crystal	space group	theory	formation energy per atom [eV/atom]
Rb4N2Br3	C2/c	r2SCAN+rVV10	-1.35